Calculated properties

amorphous indium zinc oxide with an atomic In:Zn ratio of 5:1, In atom (with a share of the trapped electrons; neighbours O at 2.08, 2.20, 2.21 and 2.28 Å; nearest metal Zn at 2.98 Å; 2.12 Å from the defect) at an O vacancy (charge 0; the missing O was bonded to 4 In; nearest metals In at 2.0 Å, In at 2.1 Å, In at 2.3 Å, In at 2.4 Å and In at 3.5 Å)
functional: r2SCAN
remark: a learned potential made the glass; it may ionize in a larger cell
Δn_s in the atomic sphere relative to the same atom without the defect: 0.11

unimolecular decomposition of CH3CCl3(g) to CH3CCl2(g) and Cl(g), parent molecule: 1,1,1-trichloroethane
functional: ωB97M-V//ωB97X-D3(BJ)
remark: not checked against measurements
0 K bond dissociation energy: 3.16 eV

amorphous InGaZnO4, O atom (bonded to 2 In, 1 Ga and 1 Zn; 2.71 Å from the defect) at an O vacancy holding one H (charge +1; as H on metal; the missing O was bonded to 1 In and 2 Zn; nearest metals Zn at 2.0 Å, In at 2.1 Å, Zn at 2.3 Å, Ga at 2.8 Å and Ga at 3.0 Å)
functional: r2SCAN
remark: not checked against measurements; a learned potential made the glass; without the cell's charged background, about 0.2 eV higher per unit of positive charge; with the core hole its sign may differ
O 1s binding energy shift without final-state effects, relative to the O average in the defect-free film: 0.60 eV
initial-state oxygen 1s core-electron binding energy minus that of the same atom without the defect: 0.20 eV

gaseous Bi2I6, the dimer of BiI3, from the crystal with space group R-3, 2 formula units per primitive cell
functional: rev-vdW-DF2
dipole moment magnitude: 2.44 D
lowest harmonic frequency: 14 cm^-1

oxygen vacancy after Cl addition in the near-interface region of Al2O3 (amorphous) on In2O3(001) (bixbyite), 1.2 Å into the amorphous Al2O3 from interface 1
functional: HSE06
remark: one site in one model; a lower structure may be missing; not checked against measurements
binding energy with respect to free atomic chlorine (positive if bound) for E_F at the valence band edge of bixbyite-type In2O3: 0.47 eV
binding energy relative to an isolated Cl atom with the Fermi level at midgap of bixbyite In2O3 (positive = bound): 1.77 eV
BE w.r.t. free Cl atom (positive = bound, E_F at bixbyite In2O3 CB edge): 3.07 eV

reaction Al(CH3)3* + RuF5* → Al(CH3)3F* + RuF4* on the Al-terminated RuAl(100) surface
functional: RPBE//rev-vdW-DF2
remark: this method puts whole depositions too far uphill
reaction energy for separately adsorbed reactants and products: -1.78 eV

bare Ru(0001), surface Ru atom (bonded to 9 Ru, and to Br of the adsorbate; level with the adsorbate-free surface's top heavy atom; one of 4 alike) beside intact adsorbed TiBr4, coverage 0.99 per nm²
functional: r2SCAN on r2SCAN+rVV10 geometries
remark: partly dissociated, with a bond stretched by over 18%
net Bader charge of the ruthenium atom in the ground state: 0.03 e
QTAIM charge of Ru in the presence of the core hole, including the hole's charge: -0.24 e
peak-to-peak variation of the initial-state ruthenium 3d5/2 shift among like atoms: 0.06 eV

amorphous HfO2 with 6.7 OH per nm², reaction BuNH2 → C4H10N* + H* (by N-H scission; BuNH2 = butylamine), 1.19 nm² cell
functional: r2SCAN+rVV10
remark: this method missed its lab check on barriers; a lower path may exist; one patch of a glass that a learned potential made
reaction barrier from the adsorbed state: 1.26 eV
TS energy relative to separated reactants: -0.25 eV